Calculated properties

H-saturated Ge(100)-2×1 (two H per dimer, one on each Ge), band of the rock of CH3 bonded to Si (the highest in wavenumber of 3 such; 3 modes per cell) at the reacting site after the step Ge-H* + SiMe3(NMe2) → Ge-SiMe3* + HNMe2, 1.3 nm² per periodic cell by rev-vdW-DF2 (remark: not checked against measurements; the product may have lower forms) -> surface-normal component of the infrared intensity per cell 74 km/mol